La4 Se3 Zn1 (space group I4/mmm); r2SCAN+rVV10; net moment 0.00 μB/atom
As4 Ge1 Sn1 Zn2(132) slab (space group I-4); r2SCAN+rVV10 (remark: may be polar); surface energy 0.93 J/m2
BaZnOSe (space group P63mc), (10-10) surface; r2SCAN (remark: on (10−10), next to O and Zn); barrier to splitting adsorbed H2 in r2SCAN 0.77 eV; barrier to splitting gaseous H2 in r2SCAN 0.696 eV; energy of H2's fragments side by side in r2SCAN -0.45 eV; transition-state energy for splitting H2 in r2SCAN 0.70 eV
CdCN2 (space group R-3m), (01-12) surface; r2SCAN+rVV10; semilocal electron affinity 2.49 eV; semilocal ionisation energy 5.26 eV
Cu1 Ni2 O4(100) slab (space group Fd-3m); r2SCAN; adsorption energy of H by r2SCAN -1.36 eV; adsorption energy of Cl by r2SCAN -0.48 eV; adsorption energy of H less that of Cl by r2SCAN -0.87 eV
TaNb5C6 (space group C2/m); r2SCAN; density 8.84 g/cm³; energy above competing phases 9 meV/atom; cohesive energy 7.78 eV/atom; states at Fermi level 0.36 per eV per atom
Ti4SiN2 (space group P63/mmc), (10-12) surface; r2SCAN; surface energy 1.99 J/m2
Ga3 Ru1(111) slab (space group P4_2/mnm); r2SCAN; surface energy 1.39 J/m2
Cl7 Cs1 Mo3(2-1-14) slab (space group P-31c); r2SCAN+rVV10; surface energy 0.20 J/m2
Co12 Nb2 P7 (space group P-6); r2SCAN; density 7.85 g/cm³; energy above competing phases -15 meV/atom; cohesive energy 5.04 eV/atom; states at Fermi level 0.37 per eV per atom
Mg6Se5S (space group C2/m); G0W0 with spin-orbit coupling; theoretical band gap 3.53 eV
Ca1 N3 Ti2 (space group Immm); r2SCAN; energy of formation -1.71 eV/atom
Sc2C (space group R-3m); r2SCAN; theoretical band gap 0.00 eV
Fe5 Zn3 (space group Cmmm); r2SCAN; net moment 1.61 μB/atom
Sr3Bi2O (space group Pbam), (120) surface; r2SCAN; surface energy 0.54 J/m2
As2 Co8 O16 Te1 (space group Cmce); r2SCAN+U; energy of formation -1.38 eV/atom
Ag1 Sb3 Sn2(101) slab (space group Cc); r2SCAN+rVV10; surface energy 0.56 J/m2
LiNdGeO4 (space group Pbcn); r2SCAN; density 5.80 g/cm³; energy above competing phases -12 meV/atom
Mn3 Ru1(010) slab (space group Cmcm); r2SCAN; surface energy 1.90 J/m2
Ag5SiO4 (space group Pnnm), (101) surface; r2SCAN; surface energy 0.58 J/m2
LaIr4In6 (space group P-6m2); r2SCAN; net moment 0.00 μB/atom
In2 Sn1 Y1(111) slab (space group P4/mmm); RPBE (remark: on (111), C nearest to In, O to In and Y); energy of CO2's fragments side by side in RPBE 0.21 eV
Au1 Cl3 Cs1 (space group Pm-3m); r2SCAN; shear modulus 16 GPa; Young's modulus 44 GPa
KV3Si2O9 (space group P63/mmc); r2SCAN+U; net moment 0.00 μB/atom